DFT results

non-crystalline InGaZnO₄ formed by cooling at 270 kelvin per picosecond, O atom (bonded to 2 In and 2 Zn at 1.94 to 2.59 Å), defect-free quenched configuration #2
functional: LAK on r²SCAN geometries
remark: such values missed their lab check; a learned potential made the glass
C_Q(¹⁷O): 4.18 MHz